FeI2 (P-3m1), neutral Fe vacancy, 24-atom cell, I-rich | MACE-MPA-0 (machine-learned potential) (remark: doubtful: it includes the strain energy of another functional's geometry) | formation enthalpy: -1.1 eV
hexagonal Ag₃As (No. 194), neutral Ag interstitial, silver-rich, 24 atoms/cell | PBE | formation enthalpy: 1.2 eV
trigonal N₂TaV (No. 143), neutral vanadium vacancy (site 2 of 3), 36-atom supercell, referenced to the pure elements | MACE-MPA-0 (machine-learned potential) | formation enthalpy: 2.7 eV
tetragonal Cu₂Si₂Th (No. 139), neutral Cu on the Si site, 25-atom supercell, referenced to the pure elements | AM05 (remark: doubtful: it includes the strain energy of another functional's geometry) | formation enthalpy: 0.9 eV
NbMo3As4 (Pm), neutral Mo vacancy (site 3 of 3), under -1% of biaxial strain in the (001) plane (on the ordered crystal's own axes), 32-atom cell, from the pure elements | PBEsol | formation enthalpy: 1.1 eV
Zr2S3Se (P3m1), neutral Zr interstitial, 24-atom cell, from the pure elements | PBE+D3(BJ) | formation enthalpy: -4.4 eV
ScInN2 (P2/m), neutral N vacancy (site 4 of 4), 24-atom cell, from the pure elements | PBEsol | formation enthalpy: 2.0 eV
orthorhombic FeNbO₄ (No. 65), neutral Nb vacancy, 36-atom supercell, referenced to the pure elements | PBE (remark: doubtful) | formation enthalpy: 8.9 eV